DFT results

Within HSE06, RuNi2Zn3 in P4/mmm is found to have an average volume per atom of 12.3 Å^3/atom.
Within PET-MAD-S 1.6 (machine-learned potential), Ag1 As1 Ga2 Te2 in I-4m2, no. 119 is found to have a lowest Γ-point phonon frequency excluding acoustic modes (imaginary reported as negative) of 37.17 1/cm, an isotropic average of the lattice thermal conductivity tensor at room temperature of 3.152 W/mK, a κph(300 K) perpendicular to the c axis of 3.751 W/mK and an orientation-averaged phonon thermal conductivity at room temperature for isotopically pure material of 3.188 W/mK.